Simulation summary

rhombohedral Ba₃Ag₂ in R-3 by r2SCAN+rVV10 → E_form -0.19 eV/atom